First-principles data

formula & space group & theory & result & experiment \\
\hline
K2Cd2O3 & P21/c & DFT-PBE & theoretical band gap 0.7 eV & - \\
cobalt phosphide (Co9P) & #155 & DFT-r2SCAN & magnetic moment 1.6 μB per atom & - \\
Cs-Rh-Tl compound Cs3RhTl4 & #123 & DFT-r2SCAN & E_form -0.1 eV/atom & - \\
U2O5 & R3m & DFT-r2SCAN & density ρ 10.67 g cm⁻³; decomposition energy ΔE_d (compound minus competing phases) 197 meV per atom; cohesive energy 6.92 eV/atom & U2O5 (orthorhombic, Pnma): density = 8.35 g/cm³ (X-ray) \\
LiYSiO4 & Cc & DFT-HSE06 & theoretical direct gap E_g^dir 7.29 eV & - \\
magnesium manganese oxide (MgMn5O8) & #119 & r²SCAN+U & density ρ 4.55 g cm⁻³; decomposition energy ΔE_d (compound minus competing phases) -2 meV per atom & - \\
La-Ag compound LaAg2 & #74 & DFT-r2SCAN & density ρ 8.04 g cm⁻³; cohesive energy 3.52 eV/atom; density of states at the Fermi energy 0.79 per eV per atom & - \\
Sc-Cu-Au-Zn compound ScCuAuZn & #129 & DFT-r2SCAN & cell volume per atom 16 Å³/atom & - \\
BeHF & #81 & DFT-HSE06 & theoretical direct gap E_g^dir 8.11 eV & - \\
Mg-Au compound Mg3Au & #194 & DFT-r2SCAN & modulus of rigidity (G) 33 GPa; modulus of elasticity 85 GPa & - \\
CrV2O4(O2) & #7 & r²SCAN+U & magnetic moment 0.0 μB per atom & - \\
sodium aluminum carbide (NaAlC) & #62 & DFT-HSE06 & cell volume per atom 12 Å³/atom & - \\